According to DFT (PBEsol), the Mn₂GaB (010) surface (space group Pmn2₁, no. 31) (19.4 Å slab) has a workfunction of 4.50 eV. According to DFT (PBEsol), Se on the As site (Se(As)) in icosahedral boron arsenide (B₆As) (site fraction 1/4) (remark: doubtful) has a total magnetic moment per cell of 0.219 μ_B and a maximum atom-resolved spin moment of 0.032 μ_B. According to DFT (LDA), ordered KTa₀.₅Nb₀.₅O₃ (space group I4mm, no. 107) has a formation energy per atom of -2.95 eV/atom. According to revPBE, the (11-20) surface of CdZnS2 (space group P3m1) (5.9 Å film) has an E_vac − E_CBM of 3.64 eV. At the PBE+D3(BJ) level, Cl on the S site (Cl(S)) (site 1 of 2) in ordered AlTe₀.₂₅Se₀.₂₅S₀.₅ (space group P3m1, no. 156) (site fraction 1/8) shows a cell parameter a of 3.733 Å, a lattice constant c of 16.17 Å, a mean dopant-site bond length (CN = 3) of 2.628 Å and a volume change per atom of 0.609 %. At the PBE+D3(BJ) level, SnMgO2 (space group P21/m) shows a calculated bandgap of 1.75 eV. According to HSE03, a two-dimensional crystal of rhombohedral WS₂ (4-layer-thick film) (remark: doubtful) has an E_vac − E_CBM of 3.82 eV. At the DFT (PBE) level, Cu substituting for Ge in MoGeSi (space group I4mm) (11.1% Cu) shows a cell parameter a of 3.259 Å, a lattice constant c of 8.146 Å, a mean dopant-site bond length (CN = 10) of 2.658 Å and a volume change per atom of -0.395 %. At the LAK level, perovskite MgGeO₃ (space group Pnma, no. 62) (remark: doubtful: it includes the strain energy of another functional's geometry) shows a formation energy per atom of -2.29 eV/atom. Experimentally, MgGeO3 (phase not stated) has a formation enthalpy of -1208.3 kJ/mol (298 K). At the DFT (PBEsol) level, the WHfO₄ (010) surface (space group Pmmm, no. 47) (10.3 Å slab) shows an avg. NN distance r_NN of 1.966 Å, a z_max − z_min of the slab's atomic positions of 9.637 Å and a shortest interatomic distance d_min of 1.859 Å. According to DFT (PBEsol), the ordered In₀.₆Al₀.₄P (100) surface (space group I-4m2, no. 119) (6.1 Å slab) has an E_surf of 0.85 J m⁻². At the DFT (PBE) level, the theta-Al₂O₃ (100) surface (space group C2/m, no. 12) (17.4 Å slab) shows an E_surf of 0.61 J m⁻². In the lab, Al2O3 (phase not stated) shows a mean surface energy of 0.905 J/m² (polycrystal). According to DFT (r2SCAN), a neutral Cu vacancy defect (Vac(Cu)) in C15b MgCu₄Sn (24-site supercell) has an average outward movement of the atoms coordinating the defect site of -0.034 Å and a maximum displacement of a host atom from its unrelaxed position of 0.044 Å. At the HSE03 level, a two-dimensional crystal of GaTe shows a calculated widest gap in the density of states around E_F of 1.964 eV and a calculated HOMO-LUMO gap of 1.964 eV. According to PBE+D3(BJ), ordered Zn₀.₂₅Cd₀.₇₅Se (space group I-42m, no. 121) has a bulk modulus B_0 of 32 GPa. According to DFT (PBE), N substituting for C in SnSi3C4 (space group P-43m) (1 in 16) has an energy of substitution of -0.04 eV. At the MACE-MPA-0 (machine-learned potential) level, Zr substituting for La in LaAgPb5 (space group P4/mmm) (1 in 4) shows an energy of substitution of 2.19 eV. At the DFT (PBEsol) level, S substituting for N (next to 3 In and 3 Sc) in Sc2In2GaN5 (space group R3m) (1 in 20) shows a cell parameter a of 3.209 Å, a lattice constant c of 39.23 Å, a mean dopant-site bond length (CN = 6) of 2.440 Å and a volume change per atom of 2.728 %. According to HSE06@PBE, diamond (C) has a calculated bandgap of 5.25 eV. When it is measured, the band gap is 5.45 eV (diamond, 298 K). At the DFT (LDA) level, the NiO (110) surface (space group Fm-3m, no. 225) (7.2 Å slab) (remark: doubtful) shows an E_surf of 1.30 J m⁻². At the DFT (PBEsol) level, ordered Hf₀.₅Ti₀.₅SeTe (space group P3m1, no. 156) shows an average DOS within approximately ±0.4 eV of the Fermi level of 0.366 states/eV per atom. At the DFT (r2SCAN) level, HgMg₅S₄Se₂ (space group Cm, no. 8) shows a calculated bandgap of 2.07 eV. According to revPBE+D3(BJ), ordered Sn₀.₅Ge₀.₅Se₂ (space group P2/m, no. 10) (remark: doubtful: it includes the strain energy of another functional's geometry) has a formation energy per atom of -0.25 eV/atom. According to BLYP+D3(BJ), the Ga₃As₂Sb (010) surface (space group Imm2, no. 44) (18.5 Å slab) has an E_vac − E_CBM of 3.72 eV. According to PET-OMAD-S (machine-learned potential), Hf₃CN₂ (space group C2/m, no. 12) has a bulk modulus B_0 of 252 GPa. At the optB86b-vdW level, W3MoTe8 (space group Pm) shows an average DOS within approximately ±0.4 eV of the Fermi level of 0.314 states/eV per atom. According to DFT (PBEsol), the (11-20) surface of TaSiC2 (space group P3m1) (4.8 Å film) has an average DOS within approximately ±0.2 eV of the Fermi level of 0.226 states/eV per atom. According to PBE+D3, the KAgSb₂S₄ (100) surface (space group C2, no. 5) (17.1 Å slab) (remark: doubtful: it includes the strain energy of another functional's geometry) has an E_surf of 0.18 J m⁻². At the HSEsol level, HfO₂ (space group Pca2₁, no. 29) shows a calculated bandgap of 5.92 eV. Measurements on HfO2 (monoclinic, P21/c) find a band gap of 5.7 eV. At the DFT (PBE) level, Cs₂TlInI₄ (space group P2/m, no. 10) shows a calculated density of 4.348 g/cm³, an avg. NN distance r_NN of 3.670 Å, a Tl–neighbour distance averaged over the 6 closest atoms of 3.612 Å and an In–neighbour distance averaged over the 6 closest atoms of 3.598 Å. According to DFT (PBE), Pb substituting for In (next to 1 As and 3 P) in In2PAs (space group R3m) (1 in 14) (remark: doubtful) has a lattice constant c of 21.15 Å and a volume change per atom of 1.537 %. At the DFT (PBE) level, As on the Ge site (As(Ge)) (next to 1 Ge and 3 Sn) in SnGeSi (space group P3m1, no. 156) (site fraction 1/8) shows an energy of substitution of 0.14 eV.